DFT results

Q: What does harmonic transition-state theory on optB88-vdW//rev-vdW-DF2 give for the reaction H2* → 2 H* on Al-terminated RuAl(100) precovered with 20.5 H per nm² (slab area 1.07 × 10⁻¹⁴ cm² per cell) (remark: the same calculation in rev-vdW-DF2 missed its lab check on clean surfaces' barriers)?
A: The log10 of the forward rate constant in s⁻¹ at 200 °C is 0.0, the log10 of the forward rate constant in s⁻¹ at 300 °C is 2.1, the log10 of the forward rate constant in s⁻¹ at 400 °C is 3.6, the log₁₀(k_−1/s⁻¹), reverse step, per site with θ = 1 for each reacting adsorbate, T = 300 °C is 3.5 and the decadic logarithm of the reactive sticking coefficient at 300 °C in the absence of blocking by the layer is -9.5.

Task: estimate the harmonic transition-state theory on rev-vdW-DF2 result for the reaction MoH2(EtCp)2* → MoH2(EtCp)* + (EtCp)* on Mo(110) precovered with 9.1 CO per nm² (slab area 1.75 × 10⁻¹⁴ cm² per cell) (remark: this method missed its lab check on clean surfaces' barriers; an adsorbate's ring lies on the surface, and has nearly left its metal; an adsorbed state may be short-lived; the barrier may be far too high, as the path may not begin at the reactant's lowest pose; the barrier may be far too high, as the top wasn't joined to the reactant; no saddle, as the path falls straight to the products; may be too fast, as any rise to the separated fragments isn't counted).
Answer: log10 of the forward rate constant in s⁻¹ at 200 °C 1.6, log10 of the forward rate constant in s⁻¹ at 300 °C 3.4 and log10 of the forward rate constant in s⁻¹ at 400 °C 4.7

Q: What does harmonic transition-state theory on rev-vdW-DF2 give for decomposition of adsorbed Al(CH3)3 to adsorbed Al(CH3)2 and adsorbed CH3 on Ru(10-15) with 5.9 preadsorbed Al atoms per nm² (slab area 1.35 × 10⁻¹⁴ cm² per cell) (remark: this method missed its lab check on clean surfaces' barriers; an adsorbed state may be short-lived; it may split as it lands; no saddle, as the path falls straight to the products; may be too fast, as any rise to the separated fragments isn't counted; further bonds break past the saddle)?
A: The log10 of the forward rate constant in s⁻¹ at 200 °C is 11.3, the log10 of the forward rate constant in s⁻¹ at 300 °C is 11.6 and the log10 of the forward rate constant in s⁻¹ at 400 °C is 11.8.

Task: estimate the harmonic transition-state theory on optB88-vdW//rev-vdW-DF2 result for the reaction Mo(NH3)Cp2* → Mo(NH3)(Cp)* + (Cp)* on Mo/N-terminated β-Mo2N(001) (remark: the same calculation in rev-vdW-DF2 missed its lab check on barriers; an adsorbate's ring lies on the surface, and has nearly left its metal; the barrier may be far too high, as the path may not begin at the reactant's lowest pose; no saddle was found on the path).
Answer: log10 of the forward rate constant in s⁻¹ at 200 °C 9.8, log10 of the forward rate constant in s⁻¹ at 300 °C 10.7 and log10 of the forward rate constant in s⁻¹ at 400 °C 11.3

Task: estimate the harmonic transition-state theory on r2SCAN+rVV10//rev-vdW-DF2 result for the surface reaction cyclo[CCCH2CHCHCHCHCH]ad → cyclo[CCCH2CCHCHCHCH]ad + Had on Al/Cu-terminated θ-CuAl2(101) (remark: the same calculation in rev-vdW-DF2 missed its lab check on barriers).
Answer: log10 of the forward rate constant in s⁻¹ at 200 °C -3.5, log10 of the forward rate constant in s⁻¹ at 300 °C -0.5, log10 of the forward rate constant in s⁻¹ at 400 °C 1.6 and log₁₀(k_−1/s⁻¹), reverse step, per site with θ = 1 for each reacting adsorbate, T = 300 °C 4.6

Q: What does harmonic transition-state theory on RPBE//rev-vdW-DF2 give for the reaction Ir(C2H4)2(acac)* → Ir(C2H4)2* + acac* on Ir(111) precovered with 23.0 B per nm² (1.61 nm² cell, acac: acetylacetonate) (remark: the layer has a lower arrangement that the search missed; the barrier may be too high, as the path starts above the reactants' lowest state; the search may have missed a lower arrangement of the layer; the saddle is mainly another motion than the bond's breaking; may be too fast, as any rise to the separated fragments isn't counted)?
A: The log10 of the forward rate constant in s⁻¹ at 200 °C is 10.3, the log10 of the forward rate constant in s⁻¹ at 300 °C is 10.9, the log10 of the forward rate constant in s⁻¹ at 400 °C is 11.3 and the log10 of the probability of reaction per surface impingement from the gas at 300 °C is -5.2.

Q: What does harmonic transition-state theory on rev-vdW-DF2 give for Rh(CH2CHCH2)(CO)2* ⟶ Rh(CO)2* + CH2CHCH2* on Al/Rh-terminated RhAl(110) with a CH3 areal density of 5.9 per nm² (slab area 1.01 × 10⁻¹⁴ cm² per cell) (remark: this method missed its lab check on clean surfaces' barriers; the barrier may be too high, as the path starts above the reactants' lowest state; the layer rearranges into a higher form than its reference, and a lower one may exist; the saddle is mainly another motion than the bond's breaking; may be too fast, as any rise to the separated fragments isn't counted)?
A: The log10 of the forward rate constant in s⁻¹ at 200 °C is -6.3, the log10 of the forward rate constant in s⁻¹ at 300 °C is -2.9, the log10 of the forward rate constant in s⁻¹ at 400 °C is -0.5 and the decadic logarithm of the reactive sticking coefficient at 300 °C in the absence of blocking by the layer is -4.3.

Q: What does harmonic transition-state theory on rev-vdW-DF2 give for SiH2Cl2(ads) → SiH2Cl(ads) + Cl(ads) on TaSi2(10-12) (Si termination, Si precoverage 11.8 nm⁻²) (slab area 1.53 × 10⁻¹⁴ cm² per cell) (remark: this method missed its lab check on clean surfaces' barriers)?
A: The log10 of the forward rate constant in s⁻¹ at 200 °C is 5.7, the log10 of the forward rate constant in s⁻¹ at 300 °C is 6.9, the log10 of the forward rate constant in s⁻¹ at 400 °C is 7.6, the log₁₀(k_−1/s⁻¹), reverse step, per site with θ = 1 for each reacting adsorbate, T = 300 °C is -1.9 and the log10 of the probability of reaction per surface impingement from the gas at 300 °C is -5.0.

Task: estimate the harmonic transition-state theory on r2SCAN+rVV10//rev-vdW-DF2 result for the reaction HCl* → Cl* + H* on Ru/Si-terminated CsCl-type RuSi(110) precovered with 6.2 P per nm² (slab area 0.97 × 10⁻¹⁴ cm² per cell) (remark: the same calculation in rev-vdW-DF2 missed its lab check on clean surfaces' barriers).
Answer: log10 of the forward rate constant in s⁻¹ at 200 °C 8.5, log10 of the forward rate constant in s⁻¹ at 300 °C 9.0, log10 of the forward rate constant in s⁻¹ at 400 °C 9.4 and log10 of the probability of reaction per surface impingement from the gas at 300 °C -2.8

Q: What does harmonic transition-state theory on optB88-vdW//rev-vdW-DF2 give for the dissociation of adsorbed TaCl into adsorbed Ta and Cl on the Al-terminated Al3Ta(110) surface precovered with 8.6 C per nm² (slab area 1.4 × 10⁻¹⁴ cm² per cell) (remark: the same calculation in rev-vdW-DF2 missed its lab check on clean surfaces' barriers; the surface itself rearranges; the layer has a lower arrangement that the search missed; the saddle has no imaginary mode on a rigid slab; may include a further rebuilding of the surface)?
A: The log10 of the forward rate constant in s⁻¹ at 200 °C is 3.5, the log10 of the forward rate constant in s⁻¹ at 300 °C is 5.0 and the log10 of the forward rate constant in s⁻¹ at 400 °C is 6.1.

Task: estimate the harmonic transition-state theory on r2SCAN+rVV10//rev-vdW-DF2 result for the reaction Ta(CH3O)4(NH)* → Ta(CH3O)4N* + H* on N-terminated ε-TaN(10-11) (remark: the same calculation in rev-vdW-DF2 missed its lab check on barriers).
Answer: log10 of the forward rate constant in s⁻¹ at 200 °C 5.0, log10 of the forward rate constant in s⁻¹ at 300 °C 6.5, log10 of the forward rate constant in s⁻¹ at 400 °C 7.5 and log₁₀(k_−1/s⁻¹), reverse step, per site with θ = 1 for each reacting adsorbate, T = 300 °C -2.7

Q: What does harmonic transition-state theory on rev-vdW-DF2 give for the reaction Al(iPr-amd)(CH3)2* → Al(CH3)2* + iPr-amd* on Al/Cu-terminated η2-CuAl(001) (axes b < c < a) (iPr-amd: N,N'-diisopropylacetamidinate) (remark: this method missed its lab check on barriers)?
A: The log10 of the forward rate constant in s⁻¹ at 200 °C is 12.7, the log10 of the forward rate constant in s⁻¹ at 300 °C is 13.0, the log10 of the forward rate constant in s⁻¹ at 400 °C is 13.1, the log₁₀(k_−1/s⁻¹), reverse step, per site with θ = 1 for each reacting adsorbate, T = 300 °C is 7.0 and the log10 of the probability of reaction per surface impingement from the gas at 300 °C is 0.0.